Task: estimate the r²SCAN with spin–orbit coupling result for CdCu$_{2}$O$_{4}$ (space group I4$_{1}$/amd, #141) (remark: The undoped crystal's own electrons and holes change the coefficient by 10 μV/K or more up to 10¹⁹ per cm³ at 600 K and up to 10²⁰ at 900 K, and the second set's often at heavier doping and lower temperature too. Those values, of which some even have their sign reversed, hang on the gap, and on giving electrons and holes the same relaxation time. r2SCAN usually makes a gap too narrow. HSE06 gives these bands a gap of 2.40 eV).
Answer: S$_{undoped}$(600 K) with DOS scattering -628 uV/K and S$_{undoped}$(900 K) with DOS scattering -447 uV/K

Q: What does r²SCAN with spin–orbit coupling give for GaInO$_{6}$Zn$_{3}$ (space group R3m, #160)?
A: The S$_{undoped}$(900 K) with DOS scattering is -849 uV/K.